First-principles data

Compound; Space group; Case; Theory; Calculated VBM–CBM gap [eV]
rhombohedral Cr₃GaHfSe₈; No. 160; spins 120° order; HSE06 hybrid DFT; 1.0
orthorhombic Ti₂CoNiGe₂; No. 26; -; HSE06 hybrid DFT; 0.0
monoclinic BaSrIn₄O₈; No. 6; at 12 GPa; HSE06 hybrid DFT; 4.0
Mo2TaVSe8; Pmm2; -; HSE06+D3(BJ); 0.0